Computed values

one V atom on suspended single-layer 1H-MoSe2 with one O substituting for Se on the upper side / r2SCAN+rVV10 (remark: not checked against measurements; assumes that the spin changes freely; a lower state that displaces an atom of the sheet isn't counted) / out-of-plane migration barrier through the layer, starting at the deepest site 2.16 eV
single Mn atom on free-standing ML 1H-MoSe2 with a pair of nearest-neighbour vacant Se columns / HSE06+rVV10 on r2SCAN+rVV10 geometries (remark: not checked against measurements; the path didn't fully converge; assumes that the spin changes freely; leaving the opening costs more) / out-of-plane migration barrier through the layer, starting at the deepest site 0.73 eV
one Zr atom on free-standing monolayer 1T-PtSe2 with two Se vacancies, one in each face and as close as they can be / r2SCAN+rVV10 (remark: not checked against measurements; may not be converged; assumes that the spin changes freely; leaving the opening costs more; at its deepest site the atom has taken the place of one Pt, which it pushed off; a lower state that displaces an atom of the sheet isn't counted) / out-of-plane migration barrier through the layer, starting at the deepest site 1.12 eV
one V atom on suspended single-layer 1H-MoTe2 with one O substituting for Te on the upper side / rev-vdW-DF2 on r2SCAN+rVV10 geometries (remark: not checked against measurements) / out-of-plane migration barrier through the layer, starting at the deepest site 2.67 eV
one Co atom on defect-free freestanding single-layer 1T-ZrS2 / HSE06+rVV10 on r2SCAN+rVV10 geometries (remark: not checked against measurements; assumes that the spin changes freely) / out-of-plane migration barrier through the layer, starting at the deepest site 2.35 eV